Calculated properties

optB88-vdW//rev-vdW-DF2 run on reaction Al(CH3CH(CH2)CH3)3(g) + Rh(CH2CHCH2)(CO)2(g) → RhAl(s) + 3 CH3C(CH2)CH3(g) + 1/2 CH3CHCH2(g) + 1/2 CH2CCH2(g) + 2 CO(g) + 3/2 H2(g) (remark: this method missed its lab check, putting depositions too far uphill) finished: reaction energy (electronic) = 1.62 eV, ΔG_rxn (200 °C, each gas at 1 bar) = -2.71 eV, ΔG_rxn (300 °C, each gas at 1 bar) = -3.49 eV, ΔG_rxn (400 °C, each gas at 1 bar) = -4.27 eV
DFT-r2SCAN run on Re (rhenium) (P63/mmc), Ag in solid solution (remark: this method missed its lab check on differences between solutes) finished: equilibrium Ea for diffusion via vacancies, from the ground-state site = 4.84 eV
DFT-PBEsol run on HfO2 (hafnium(IV) oxide) (Pca21), Mn diffusing interstitially, path: the lowest for long-range travel along one line, charge 0 (remark: a change of spin could lower the barrier; a rival form or path lies close; the supercell may bias an open shell's anisotropy; not checked against measurements) finished: lowest eigenvalue of the saddle-point elastic dipole tensor relative to the orientation-averaged ground state (positive for lattice expansion) = -2.5 eV, intermediate principal component of the activation elastic dipole, saddle point minus orientation-averaged ground state (positive if it expands the crystal) = 4.8 eV, largest eigenvalue of ΔPij = Pij(saddle) − ⟨Pij(ground state)⟩ averaged over orientations (positive for lattice expansion) = 15.8 eV
PBEsol ΔSCF on r2SCAN+rVV10 geometries run on bare Si(100), with buckled dimers (p(2×2)), Cl atom (bonded to B; one of 3 alike) of intact adsorbed BCl3, coverage 0.85 per nm² (remark: not checked against measurements; at best metastable, as a reacted form is lower) finished: Cl 2p3/2 binding energy minus that of Cl bonded to B in gaseous BCl3 = -3.59 eV